Computed values

PbPdO4 [P2/c] by hybrid DFT (HSE06) => calculated energy band gap 2.7 eV